{"formula": "CdMg3Te4", "sg": "Pmm2", "xc": "r²SCAN", "ρ [g cm⁻³]": 4.230, "mean nearest-neighbour distance [angstrom]": 2.803, "lattice parameter a [angstrom]": 4.592, "unit-cell parameter b [angstrom]": 9.174, "unit cell dimension c [angstrom]": 6.483, "average of the 4 shortest interatomic distances from the Mg site [angstrom]": 2.799}
{"formula": "In₂Se", "sg": "#63", "xc": "r²SCAN", "ρ [g cm⁻³]": 6.372, "mean nearest-neighbour distance [angstrom]": 2.885, "lattice parameter a [angstrom]": 4.116, "unit-cell parameter b [angstrom]": 12.82, "unit cell dimension c [angstrom]": 6.095, "average of the 6 shortest interatomic distances from the Se site [angstrom]": 2.945, "measured": "In2Se (phase not stated): density = 6.17 g/cm³"}
{"formula": "Fe₆CoNi₂Si₃", "sg": "#44", "xc": "r²SCAN", "ρ [g cm⁻³]": 7.462, "mean nearest-neighbour distance [angstrom]": 2.412, "lattice parameter a [angstrom]": 3.968, "unit-cell parameter b [angstrom]": 11.90, "unit cell dimension c [angstrom]": 5.615, "average bond length from Co to its 8 closest atoms [angstrom]": 2.408}
{"formula": "Mo₃Pb", "sg": "#223", "xc": "r²SCAN", "ρ [g cm⁻³]": 12.03, "mean nearest-neighbour distance [angstrom]": 2.652, "lattice parameter a [angstrom]": 5.151, "average of the 12 shortest interatomic distances from the Pb site [angstrom]": 2.880}
{"formula": "ZrTi₂AlB", "sg": "#123", "xc": "r²SCAN", "ρ [g cm⁻³]": 4.429, "mean nearest-neighbour distance [angstrom]": 2.354, "lattice parameter a [angstrom]": 4.302, "unit cell dimension c [angstrom]": 4.553, "average of the 2 shortest interatomic distances from the Zr site [angstrom]": 2.277}
{"formula": "Sc₄AgZn", "sg": "#123", "xc": "r²SCAN", "ρ [g cm⁻³]": 4.565, "mean nearest-neighbour distance [angstrom]": 2.913, "lattice parameter a [angstrom]": 3.297, "unit cell dimension c [angstrom]": 11.81, "average of the 12 shortest interatomic distances from the Sc site [angstrom]": 3.189}
{"formula": "Hg₄BeSe₂Te₃", "sg": "#44", "xc": "r²SCAN", "ρ [g cm⁻³]": 7.438, "mean nearest-neighbour distance [angstrom]": 2.663, "lattice parameter a [angstrom]": 4.348, "unit-cell parameter b [angstrom]": 4.381, "unit cell dimension c [angstrom]": 31.69, "average of the 4 shortest interatomic distances from the Be site [angstrom]": 2.464}
{"formula": "ScPtCuZn", "sg": "#216", "xc": "r²SCAN", "ρ [g cm⁻³]": 10.03, "mean nearest-neighbour distance [angstrom]": 2.707, "lattice parameter a [angstrom]": 6.252, "average of the 12 shortest interatomic distances from the Cu site [angstrom]": 2.847}
{"formula": "BaAu₂P₄", "sg": "#139", "xc": "r²SCAN", "ρ [g cm⁻³]": 7.152, "mean nearest-neighbour distance [angstrom]": 2.501, "lattice parameter a [angstrom]": 6.487, "unit cell dimension c [angstrom]": 7.229, "average of the 4 shortest interatomic distances from the Au site [angstrom]": 2.455}
{"formula": "Ba₃MgO", "sg": "#221", "case": "+1% biaxial strain in the (001) plane", "xc": "r²SCAN", "ρ [g cm⁻³]": 4.264, "mean nearest-neighbour distance [angstrom]": 3.023, "smallest first-neighbour distance of barium [angstrom]": 2.759, "maximum distance from Ba to its first-shell neighbors [angstrom]": 2.825, "lattice strain Δd/d0 of the (001) planes [%]": -1.355}
{"formula": "Zr2IClBr4", "sg": "Pm", "xc": "r2SCAN+D3(BJ)", "ρ [g cm⁻³]": 4.268, "mean nearest-neighbour distance [angstrom]": 2.674, "lattice parameter a [angstrom]": 6.769, "unit-cell parameter b [angstrom]": 6.274, "unit cell dimension c [angstrom]": 6.870, "conventional-cell β [degrees]": 117.6}
{"formula": "Ba₂ZnO₂Br₂", "sg": "#12", "xc": "HSE06", "ρ [g cm⁻³]": 4.986, "mean nearest-neighbour distance [angstrom]": 2.456, "lattice parameter a [angstrom]": 11.84, "unit-cell parameter b [angstrom]": 4.253, "unit cell dimension c [angstrom]": 8.243, "conventional-cell β [degrees]": 121.4}
{"formula": "VMoN", "sg": "#157", "xc": "r²SCAN", "ρ [g cm⁻³]": 7.890, "mean nearest-neighbour distance [angstrom]": 2.008, "lattice parameter a [angstrom]": 5.022, "unit cell dimension c [angstrom]": 4.651, "average of the 3 shortest interatomic distances from the V site [angstrom]": 1.984}
{"formula": "KGaGeSeS₃", "sg": "#1", "xc": "r²SCAN", "ρ [g cm⁻³]": 3.142, "mean nearest-neighbour distance [angstrom]": 2.382, "lattice parameter a [angstrom]": 6.255, "unit-cell parameter b [angstrom]": 6.319, "unit cell dimension c [angstrom]": 6.350, "average bond length from S to its 2 closest atoms [angstrom]": 2.265}
{"formula": "YIr₂Zn", "sg": "#160", "xc": "PBEsol", "ρ [g cm⁻³]": 12.05, "mean nearest-neighbour distance [angstrom]": 2.622, "lattice parameter a [angstrom]": 4.349, "unit cell dimension c [angstrom]": 13.59, "average of the 6 shortest interatomic distances from the Ir site [angstrom]": 2.630}
{"formula": "Be₂Zn₃Se₃Te₂", "sg": "#160", "xc": "HSE06", "ρ [g cm⁻³]": 5.124, "mean nearest-neighbour distance [angstrom]": 2.396, "lattice parameter a [angstrom]": 4.011, "unit cell dimension c [angstrom]": 49.27, "average of the 4 shortest interatomic distances from the Be site [angstrom]": 2.399}
{"formula": "W₃VC₂N₂", "sg": "#166", "xc": "r²SCAN", "ρ [g cm⁻³]": 13.70, "mean nearest-neighbour distance [angstrom]": 2.127, "lattice parameter a [angstrom]": 3.036, "unit cell dimension c [angstrom]": 29.80, "average of the 6 shortest interatomic distances from the W site [angstrom]": 2.170}
{"formula": "Ta₄Ge₃P", "sg": "#5", "xc": "r²SCAN", "ρ [g cm⁻³]": 11.72, "mean nearest-neighbour distance [angstrom]": 2.561, "lattice parameter a [angstrom]": 4.852, "unit-cell parameter b [angstrom]": 11.71, "unit cell dimension c [angstrom]": 4.850, "conventional-cell β [degrees]": 90.21}
{"formula": "CsRb₂I₃", "sg": "#164", "xc": "HSE06", "ρ [g cm⁻³]": 3.496, "mean nearest-neighbour distance [angstrom]": 3.762, "lattice parameter a [angstrom]": 5.348, "unit cell dimension c [angstrom]": 13.13, "average of the 6 shortest interatomic distances from the Rb site [angstrom]": 3.740}
{"formula": "Ba₃Tl₂O₆", "sg": "#139", "xc": "r²SCAN", "ρ [g cm⁻³]": 7.503, "mean nearest-neighbour distance [angstrom]": 2.300, "lattice parameter a [angstrom]": 4.343, "unit cell dimension c [angstrom]": 21.51, "average of the 5 shortest interatomic distances from the Tl site [angstrom]": 2.199}
{"formula": "Al₅NAs₂PSb", "sg": "#8", "xc": "r²SCAN", "ρ [g cm⁻³]": 3.689, "mean nearest-neighbour distance [angstrom]": 2.238, "lattice parameter a [angstrom]": 20.24, "unit-cell parameter b [angstrom]": 3.857, "unit cell dimension c [angstrom]": 5.399, "conventional-cell β [degrees]": 105.3}
{"formula": "MnRhF₆", "sg": "#148", "xc": "PBEsol", "remark": "not the ground state", "ρ [g cm⁻³]": 4.642, "mean nearest-neighbour distance [angstrom]": 1.922, "lattice parameter a [angstrom]": 4.999, "unit cell dimension c [angstrom]": 13.48, "average of the 6 shortest interatomic distances from the Mn site [angstrom]": 1.915}
{"formula": "YTi₂InC", "sg": "#123", "xc": "r²SCAN", "ρ [g cm⁻³]": 5.785, "mean nearest-neighbour distance [angstrom]": 2.387, "lattice parameter a [angstrom]": 4.326, "unit cell dimension c [angstrom]": 4.777, "average of the 2 shortest interatomic distances from the Y site [angstrom]": 2.389}
{"formula": "BeCd2ZnSe4", "sg": "R3m", "xc": "r²SCAN", "ρ [g cm⁻³]": 5.261, "mean nearest-neighbour distance [angstrom]": 2.445, "lattice parameter a [angstrom]": 4.063, "unit cell dimension c [angstrom]": 40.73, "mean radius of the first coordination shell around the selenium site [angstrom]": 2.495}